DFT results

* amorphous InGaZnO4 quenched at 3 K/ps, O atom (bonded to 3 In and 1 Zn; 3.26 Å from the defect) at interstitial H (charge +1; as a hydroxyl; nearest metals In at 2.3 Å, Zn at 2.4 Å, Zn at 2.4 Å, Ga at 2.7 Å and In at 2.8 Å): DFT-r2SCAN (remark: such values missed their lab check; a learned potential made the glass; includes a lasting rearrangement of the glass; the sign means little, as η is near 1) C_Q(¹⁷O) -1.46 MHz, η (EFG) 0.91